## zinc-blende AlAs [F-43m], Mo on Al's site, charge +1, 2 unpaired electrons
PBEsol results
Mo-As bond length (4 nearest As atoms): 2.45 Å
longitudinal force constant ΦL(Mo–As) for the 4 As atoms nearest to Mo: 8.7 eV/Å²

## zinc-blende BAs, point defect Mo_B, +1 charge state with 2 unpaired e⁻
PBEsol results
remark: from a small supercell, whose images affect the defect strongly
Mo-As bond length (4 nearest As atoms): 2.36 Å
longitudinal force constant ΦL(Mo–As) for the 4 As atoms nearest to Mo: 15.1 eV/Å²

## GaAs, point defect Mo_Ga, +1 charge state with 2 unpaired e⁻
PBEsol results
remark: from a small supercell, whose images affect the defect strongly
Mo-As bond length (4 nearest As atoms): 2.44 Å
longitudinal force constant ΦL(Mo–As) for the 4 As atoms nearest to Mo: 9.0 eV/Å²